polar orthorhombic ZrO2 (space group 29) with cation-site Nd at 6.25% and compensating O vacancies on 1.56% of the O sublattice (film orientation (111), -2% biaxial strain, single quasi-random Zr30Nd2O63 supercell, lowest unconstrained path located for switching 32 formula units) was studied in HSE06 on r2SCAN+rVV10 geometries (remark: 4f levels left out), where its calculated VBM–CBM gap (at the transition state) equals 4.97 eV.
2L WSi2N4 (parallel, AbBcBbA BcCaCcB) (biaxial strain ε = +2%, site order: bottom to top, uppercase = anion) was studied in HSE06 on r2SCAN+rVV10 geometries (remark: not checked against measurements), where its calculated VBM–CBM gap equals 2.02 eV.